When an O vacancy near the interface of the (001) face of monoclinic HfO2 on amorphous SiO2 (distance from interface 2 into m-HfO2: 3.5 Å, site bonded to 3 hafnium atoms) is calculated with r2SCAN meta-GGA (remark: one site in one model; one charge is only metastable; the same calculation in HSE06 missed its lab check), the E(-1/-2) − Ev, m-HfO2 is 4.62 eV.